According to PBEsol, Pd2Si [Fm-3m] (remark: without LO-TO splitting) has a highest optical phonon frequency at Γ of 326 cm⁻¹. According to HSE06, Cu6MgGe [P4/mmm] (remark: doubtful: it relaxed to a cell whose proportions differ from the given one's by over 8%; without LO-TO splitting) has a highest optical phonon frequency at Γ of 285 cm⁻¹.